GAM run on magnesium nickel oxide MgNi₂O₅ [#63], non-spin-polarized finished: electronic DOS in a window of about ±0.4 eV centered on the Fermi energy = 0.785 states/eV per atom
rVV10 run on C₂CuN₂Se₂ [#14], cell parameters taken from C₂HgN₂Se₂ finished: electronic DOS in a window of about ±0.4 eV centered on the Fermi energy = 0.441 states/eV per atom, spin polarization ratio near the Fermi energy = -5.89 %, maximum spin magnetic moment on a single atom = 0.115 μB
OFR2 run on Hf-Ni-Zn-Ga compound Hf₂Ni₄ZnGa [#149] finished: electronic DOS in a window of about ±0.4 eV centered on the Fermi energy = 0.583 states/eV per atom
optPBE-vdW run on Sr₄Ru₂CoNiSi₄ [#42] finished: electronic DOS in a window of about ±0.4 eV centered on the Fermi energy = 0.583 states/eV per atom
DFT-PBEsol run on W-Mn-Pt-Ni compound W₂MnPtNi₂ [#99], ε_biax = +1.6% in the (100) plane, all other strains zero finished: electronic DOS in a window of about ±0.4 eV centered on the Fermi energy = 0.922 states/eV per atom, maximum spin magnetic moment on a single atom = 2.856 μB, E(ε) − E(0) = 11.85 meV per atom, mean in-plane stress σ∥ (positive = tensile) = 8.709 GPa
DFT-PBEsol run on cobalt nickel silicide CoNi₃Si₄ [#26], biaxially strained by -4.5% in the (001) plane finished: electronic DOS in a window of about ±0.4 eV centered on the Fermi energy = 0.290 states/eV per atom, E(ε) − E(0) = 44.28 meV per atom, mean in-plane stress σ∥ (positive = tensile) = -13.36 GPa
AM05 run on Ca-Y-Al compound CaY₃Al₈ [#160] finished: electronic DOS in a window of about ±0.4 eV centered on the Fermi energy = 0.544 states/eV per atom
DFT-PBEsol run on Cu₄Ni₂SiGeO₁₀ [#8], +0.75% [001] uniaxial strain (remark: doubtful: two programs disagree under PBEsol) finished: electronic DOS in a window of about ±0.4 eV centered on the Fermi energy = 0.327 states/eV per atom
DFT-PBEsol run on hafnium cobalt germanide HfCo₆Ge₆ [#191], ε_biax = +1.6% in the (101̄0) plane, all other strains zero finished: electronic DOS in a window of about ±0.4 eV centered on the Fermi energy = 0.748 states/eV per atom, E(ε) − E(0) = 9.703 meV per atom, mean in-plane stress σ∥ (positive = tensile) = 7.307 GPa
hybrid DFT (HSE06) run on Cu3AsTe4 [Pmn21], +1.5% biaxial strain in the (001) plane, other dimensions held finished: electronic DOS in a window of about ±0.4 eV centered on the Fermi energy = 0.233 states/eV per atom
HSE12s run on palladium selenide Pd₃Se₄ [#227], cell parameters taken from Mn₃Se₄ finished: electronic DOS in a window of about ±0.4 eV centered on the Fermi energy = 0.382 states/eV per atom
DFT-PBEsol run on La₈W₂Te₄SeS [#12] finished: electronic DOS in a window of about ±0.4 eV centered on the Fermi energy = 0.819 states/eV per atom, Hill shear modulus = 27.85 GPa, Young's modulus (Voigt–Reuss–Hill average) = 72.08 GPa, polycrystalline Poisson's ratio ν (Hill average) = 0.294, longitudinal sound velocity vl (polycrystalline) = 3.635 km/s, speed of sound (shear waves, polycrystal) = 1.962 km/s
MS-B86bl run on Mn3Si4 [I4/mmm], spins alternating (110) planes finished: electronic DOS in a window of about ±0.4 eV centered on the Fermi energy = 0.607 states/eV per atom
DFT (r2SCAN) run on Y-Sc-Al compound YScAl₄ [#51] finished: electronic DOS in a window of about ±0.4 eV centered on the Fermi energy = 0.510 states/eV per atom
DFT (r2SCAN) run on Hf3NbC2Si2 [P-3m1], P-3m1 order with 17% unlike pairs finished: electronic DOS in a window of about ±0.4 eV centered on the Fermi energy = 0.394 states/eV per atom, total energy with respect to the P3m1-ordered phase = 0.648 meV per atom
DFT (LDA) run on iron niobium fluoride FeNbF₆ [#225], ferromagnetic configuration finished: electronic DOS in a window of about ±0.4 eV centered on the Fermi energy = 0.569 states/eV per atom, spin polarization ratio near the Fermi energy = -89.57 %, maximum spin magnetic moment on a single atom = 3.543 μB